rock-salt PdH / the relaxation of a second structure type (r²SCAN+rVV10) / calculated Eg^KS(zinc-blende phase) − Eg^KS(initial phase): 0.00 eV / volume difference of the zinc-blende polymorph relative to the original structure: 7.8 %